* Pt2PdZrSc2 (C2/c): DFT (PBEsol) (remark: doubtful: the cell and its end members may not have kept one structure) formation energy referenced to the Immm phases of Sc2ZrPt3 and Sc2ZrPd3 0.673 meV/atom